Simulation summary

HgIn2Te2 in P21/m
functional: r²SCAN+rVV10
mean interband ε2 from 800 to 2500 nm: 17

NiPd14Ag in Amm2
functional: r2SCAN
site moments (Ni): 1.27 μB

L21 Ni2TaAl
functional: r2SCAN
unscreened plasma energy of free electrons: 4.20 eV
lowest plasmon: 16.69 eV
sunlight absorbed by an opaque piece: 50 %
daylight through a 10 nm film: 25 %
mean interband ε2 from 800 to 2500 nm: 26

CuAu5Si in P4/mmm
functional: r2SCAN
mean Bader basin volume (Cu): 11.9 Å³
mean Bader basin volume (Au): 19.2 Å³
mean Bader basin volume (Si): 10.4 Å³